DFT results

With DFT (LDA), we obtain for CaMg3F8 [Pm-3m] (remark: doubtful: it includes the strain energy of another functional's geometry) an excess enthalpy over a mechanical mixture of Fm-3m CaF2 and Fm-3m MgF2 of 36.02 meV/atom.